Computed values

1. Mg$_2$YAg [Cmcm]: HISS DOS within ~0.4 eV of E$_F$ 0.492 states/eV per atom
2. TaCo$_3$ [P6$_3$/mmc], (0001) surface, slab thickness = 8.2 Å: GGA-PBEsol work function 4.99 eV
3. Mg$_2$CdZn$_2$O$_5$ [C2], neutral vacant Zn site ($\mathrm{Va_{Zn}}$), 30 atoms per supercell: r²SCAN total spin moment m$_s$ of the cell 2 μB, largest single-site spin moment (m$_{max}$) 0.377 μB
4. HfTe [P$\bar{6}$m2], (11$\bar{2}$0) surface, slab thickness = 9.2 Å: HSEsol computed E$_{gap}$ 0.00 eV